Task: estimate the rev-vdW-DF2 result for P-Cu₂WS₄ (+3% biaxial strain in the (001) plane, other dimensions held).
Answer: strain energy per atom 14.05 meV/atom and avg. in-plane stress (+ = tension) 3.177 GPa

Q: What does PET-OMat-S (machine-learned potential) give for AlB2-type YB₂ (P6/mmm, hexagonal) (+2.4% biaxial strain in the (0001) plane)?
A: The strain energy per atom is 13.87 meV/atom and the avg. in-plane stress (+ = tension) is 7.699 GPa.